Computed values

bare monoclinic-phase HfO₂ (1̄11) substrate, C atom (bonded to 3 H and C; one of 4 alike) of intact adsorbed Si(OEt)4, adsorbed at a surface density of 0.76 × 10¹⁴ per cm²; HSE06 ΔSCF on r2SCAN+rVV10 geometries (remark: not checked against measurements); C 1s BE shift relative to C bonded to 3 H and C in isolated gas-phase Si(OEt)4: 0.03 eV